DFT results

According to r2SCAN+D3(BJ)-ATM, CsGaBr4 in Pnma, No. 62 has a formation energy per atom of -1.6 eV per atom.
According to r2SCAN+rVV10, SnGeS2Se2 in P21/m, No. 11 has a formation energy per atom of -0.4 eV per atom.
According to MS1, Sr3Ca2Al5Sn in P-6m2, No. 187 (remark: doubtful: it includes the strain energy of another functional's geometry) has a formation energy per atom of -0.4 eV per atom.
According to HSE06, Ni5Pt3Pd6Al2 in C2, No. 5 (remark: doubtful: it includes the strain energy of another functional's geometry) has a formation energy per atom of -0.5 eV per atom.